Calculated properties

Within hybrid DFT (HSE06), Bi4AlGa3O12 (bismuth aluminum gallium oxide) (P2, no. 3) (remark: doubtful: it includes the strain energy of another functional's geometry) is found to have an alloy formation enthalpy from the Pcca parent compounds BiGaO3 and BiAlO3 of 1.554 meV/atom.
Within DFT (PBEsol), intermetallic Ba2Zn3In2 (C2/m, no. 12) is found to have an electronic density of states near the Fermi level (within about 0.4 eV) of 0.732 states/eV per atom.
A neutral phosphorus monovacancy (5-fold site) in YCu3P2 (yttrium copper phosphide) (P-1, no. 2) (24 atoms per supercell) was studied in DFT (r2SCAN) (remark: doubtful: this method may have relaxed the cell to another structure than the given one), where its electronic density of states near the Fermi level (within about 0.4 eV) equals 0.200 states/eV per atom.
HfZrCl4Br4 (P2, no. 3) was studied in PET-MAD-S 1.6+D3(BJ) (machine-learned potential), where its Voigt–Reuss–Hill shear modulus equals 6.73 GPa, its VRH Young's modulus equals 17.24 GPa, its maximum phonon frequency at Γ (simulation cell) equals 299.5 cm⁻¹, its alloy formation enthalpy from the P2/c parent compounds HfCl2Br2 and ZrCl2Br2 equals -0.729 meV/atom and its νH equals 0.280.
Within r2SCAN+rVV10, Si substituting for Ge in Ni5Al2Ge (C2/m) (1 in 4) (remark: doubtful: it includes the strain energy of another functional's geometry) is found to have a substitution energy E_sub of -0.58 eV.
Within hybrid DFT (HSE06), SrLaGe4 (strontium lanthanum germanide) (I-4m2, no. 119) (remark: doubtful: it includes the strain energy of another functional's geometry) is found to have a ΔEf of -0.60 eV atom⁻¹.
Within hybrid DFT (HSE06), a boron substitutional on carbon (site 1 of 3) in Ag2CO3 (P-6, no. 174) (on 1 of 6 sublattice sites) is found to have a calculated highest occupied to lowest unoccupied eigenvalue gap of 0.184 eV and a maximum site-projected spin moment of 0.141 μ_B.
Y6RuI10 (yttrium ruthenium iodide) (P-1, no. 2) was studied in GW (G0W0@r2SCAN), where its calculated highest occupied to lowest unoccupied eigenvalue gap equals 1.140 eV.
A neutral lanthanum antisite on the scandium site in intermetallic LaSc2Zn (P4/mmm, no. 123) (32-atom supercell, elemental reference states) was studied in DFT (r2SCAN), where its formation enthalpy equals 0.17 eV.
A hafnium substitutional on vanadium in hexagonal VB2 (on 1 of 8 sublattice sites) was studied in HSE12s, where its electronic density of states near the Fermi level (within about 0.4 eV) equals 0.286 states/eV per atom.
Within hybrid DFT (HSE06), an indium substitutional on palladium in PdTe5 (palladium telluride) (P2/m, no. 10) (on 1 of 4 sublattice sites) is found to have a substitution energy E_sub of 0.73 eV.
A (100)-oriented surface of CuIrS2 (copper iridium sulfide) (P2/m, no. 10) (5.9 Å thick) was studied in hybrid DFT (HSE06), where its calculated Eg equals 1.49 eV.
Within DFT (r2SCAN), a (100)-oriented surface of HfFeGe (hafnium iron germanide) (P4/nmm, no. 129) (9.6 Å thick) (remark: doubtful) is found to have an electron work function of 4.37 eV.
Within MS-PBEl, an arsenic substitutional on magnesium in Mg2SiO4 (I41/amd, no. 141) (on 1 of 8 sublattice sites) (remark: doubtful: it includes the strain energy of another functional's geometry) is found to have a substitution energy E_sub of 6.99 eV.
Within hybrid DFT (HSE06), a beryllium substitutional on silicon in alpha-Ti3C2Si (on 1 of 8 sublattice sites) is found to have an electronic density of states near the Fermi level (within about 0.4 eV) of 0.233 states/eV per atom.
Within DFT (PBEsol), Ni6Ge2Si (P-62m, no. 189) is found to have a ΔEf of -0.45 eV atom⁻¹.
MgCd5S2Se4 (Cm, no. 8) was studied in hybrid DFT (HSE06), where its crystal density equals 4.899 g/cm3, its ⟨dNN⟩ equals 2.580 Å, its cell length a equals 22.23 Å, its b-axis length equals 4.259 Å, its cell length c equals 6.922 Å and its β (conventional cell) equals 90.13 degrees.
A (100)-oriented surface of Sc4Bi2O (scandium bismuth oxide) (I4/mmm, no. 139) (8.6 Å thick) was studied in HISS (remark: doubtful: it includes the strain energy of another functional's geometry), where its surface energy per unit area equals 0.90 J/m^2.
Within r2SCAN+D3(BJ), a (111)-oriented surface of Ti6Sn2O (titanium tin oxide) (Fm-3m, no. 225) (4.8 Å thick) is found to have an electronic density of states near the Fermi level (within about 0.2 eV) of 1.137 states/eV per atom.
The (11-20) surface of InGa4AsSb4 (R3m) (8.6 Å film) was studied in hybrid DFT (HSE06), where its calculated Eg equals 1.24 eV.
A film with its surfaces parallel to the (101) planes of intermetallic LaPd4In2 (with a thickness of about 9 Å, orientation given in the ordered crystal's own axes) was studied in DFT-LDA, where its electronic density of states near the Fermi level (within about 0.2 eV) equals 0.494 states/eV per atom.
A (11-20)-oriented surface of InMnVF6 (indium manganese vanadium fluoride) (P312, no. 149) (11.0 Å thick) was studied in PBEsol+U, where its magnetic moment per atom equals 0.78 μB/atom.
Ti substituting for V (8-fold site) in V5BGe3 (P63/mcm) (1 in 20) was studied in WC (remark: doubtful: it includes the strain energy of another functional's geometry), where its substitution energy E_sub equals -0.43 eV.
ordered InSe0.5S0.5 (Pmn21, no. 31) was studied in rVV10, where its lowest ω_opt(Γ) (< 0 if imaginary) equals 19.34 cm⁻¹.